crystal & method & remark & energy change of the surface reaction, each species adsorbed on its own [eV] \\
\hline
SiH$_{2}$N(CH$_{3}$)$_{2}$* → SiHN(CH$_{3}$)$_{2}$* + H* on the Si-terminated Mo$_{5}$Si$_{3}$(110) surface & optB88-vdW//rev-vdW-DF2 & not checked against measurements & -0.11 \\